Computed values

Crystal  Case  Theory  Remark  Result
gas-phase ligand exchange Pt(acac)2 + SiH2Cl2 → Pt(acac)Cl + SiH2ClOC(CH3)(CHC(CH3)(O))  acac: acetylacetonate  ωB97M-V//ωB97X-D3(BJ)  not checked against measurements  reaction enthalpy at 298 K 119.0 kJ/mol; Gibbs energy of reaction at 100 °C and 1 bar 95.2 kJ/mol; Gibbs energy of reaction at 200 °C and 1 bar 88.8 kJ/mol; Gibbs energy of reaction at 300 °C and 1 bar 82.5 kJ/mol; Gibbs energy of reaction at 400 °C and 1 bar 76.1 kJ/mol
the gas-phase reaction Al(C2H5)2I → AlH(C2H5)I + C2H4  -  CCSD(T)//PBE0-D3(BJ)  the same calculation in ωB97M-V missed its lab check  reaction enthalpy at 298 K 121.3 kJ/mol
abstraction reaction SiH(CH3)3 + OH → Si(CH3)3 + H2O in the gas phase  -  PBE0-D3(BJ)//ωB97X-D3(BJ)  -  reaction enthalpy at 298 K -103.2 kJ/mol
gas-phase reaction NiBr2 + H2 → NiHBr + HBr  -  r²SCAN-D4//PBE0-D3(BJ)  not checked against measurements; the program warned about an electronic state  reaction enthalpy at 298 K 162.4 kJ/mol